Simulation summary

r2SCAN+D4 run on rubidium copper sulfide (RbCuS) (I4/mmm), I4/mmm before relaxation (remark: without LO-TO splitting) finished: top zone-centre optical mode = 418 cm^-1
GW (G₀W₀@HSE06) run on magnesium tin bromide (MgSnBr6) (R-3), -1.5% equibiaxial strain in (0001) finished: calculated energy band gap = 3.23 eV
HSE06+BSE run on indium niobate (C2/m) finished: binding energy E_bind of the lowest momentum-direct exciton = 1.030 eV, energy of the lowest optically active exciton = 4.564 eV, n at 589 nm including e–h interaction = 2.160
PBEsol run on weberite strontium pyroantimonate, -2.4% equibiaxial strain in (001) finished: strain energy = 15.55 meV/atom, direction-averaged in-plane stress σ_ip (positive for tension) = -7.874 GPa
PBEsol run on SrGa2B2O7 (R32) (remark: doubtful) finished: hole effective mass m_h* harmonically averaged over directions = 7.340 m₀
LDA run on tin molybdenum telluride (SnMoTe4) (P-6m2), constrained to the TiMoTe4 lattice finished: mean density of states in a window of roughly ±0.2 eV centred on E_F = 0.399 states/eV per atom
PET-OMAD-S (machine-learned potential) run on InSbSe3 (P2_1/m) finished: G_Hill = 18.98 GPa, E_Hill = 47.32 GPa, Poisson's ratio (Hill) = 0.247, polycrystalline longitudinal sound velocity = 3.079 km s⁻¹, polycrystalline transverse sound velocity = 1.785 km s⁻¹, Debye characteristic temperature from elastic data = 198.1 K
WC run on hafnium ruthenium antimonide (HfRu2Sb2) (I4/mmm) finished: volume = 19.9 Å³/atom